Computed values

Within GGA-PBEsol, ordered Sn0.25Si0.25Ge0.5 in Cm, monoclinic (remark: doubtful: it includes the strain energy of another functional's geometry) is found to have an energy relative to the Cm ordering with 61% unlike pairs of 21.77 meV/atom.

Within PET-MAD-S 1.6+D3(BJ) (machine-learned potential), ordered In0.5Ga0.5As in Cm, monoclinic is found to have an energy relative to the Cm ordering with 61% unlike pairs of 13.57 meV/atom.